Computed values

We ran HSE06 (relaxed in HSE06) + transition-state theory with r2SCAN prefactors on interstitial H in amorphous In-Al-Zn oxide (In:Al:Zn = 3:1:2) (154-atom sample no. 1) (remark: a learned potential made the glass; the activation energy is too high, to judge by measurements on In-Ga-Zn oxides) and found that its log10 diffusion coefficient (cm²/s) of the defect with charge +1 at T = 100 °C is -18.3, its log10 diffusion coefficient (cm²/s) of the defect with charge +1 at T = 200 °C is -14.7, its log10 diffusion coefficient (cm²/s) of the defect with charge +1 at T = 300 °C is -12.4 and its log10 diffusion coefficient (cm²/s) of the defect with charge +1 at T = 400 °C is -10.8.

When low-density amorphous InGaZnO4 (mass density 5.53 g/cm³) containing an H_i defect (model 6 (168 atoms/cell)) is calculated with HSE06 + transition-state theory with r2SCAN prefactors (remark: a learned potential made the glass; the activation energy is too high, to judge by measurements), the log10 diffusion coefficient (cm²/s) of the defect with charge +1 at T = 100 °C is -19.3, the log10 diffusion coefficient (cm²/s) of the defect with charge +1 at T = 200 °C is -15.9, the log10 diffusion coefficient (cm²/s) of the defect with charge +1 at T = 300 °C is -13.6 and the log10 diffusion coefficient (cm²/s) of the defect with charge +1 at T = 400 °C is -12.0.